First-principles data

| Compound | System | Functional | Remark | ΔE_rxn per atom removed (overall reaction) [eV] |
|---|---|---|---|---|
| defective α-AlF3(01-12) surface with one AlF3 added as an ad-unit | reaction Al* + 3 F* + 2 Ga(NMe2)3(g) → AlF(NMe2)2(g) + 2 GaF(NMe2)2(g) at the added Al atom (originally bonded to 5 F), surface unit cell of 1.92 nm² | ωB97M-V//r2SCAN+rVV10 | r2SCAN+rVV10 missed its lab check on which materials etch | 3.87 |